Compound & Symmetry & Case & Theory & Remark & Result \\
\hline
Sn3GeSi6 & R3m & +3.38% shear strain between [0001] and [11-20] & PET-MAD-S 1.6+D3(BJ) (machine-learned potential) & without LO-TO splitting & highest zone-center phonon 468 cm-1 \\
cubic Mo$_3$Zn & Pm$\bar{3}$n & - & WC & doubtful: the average over energy may be far from the value at the Fermi level itself, and can even change the other way & density of states within about 0.2 eV of the Fermi level 0.665 states/eV per atom \\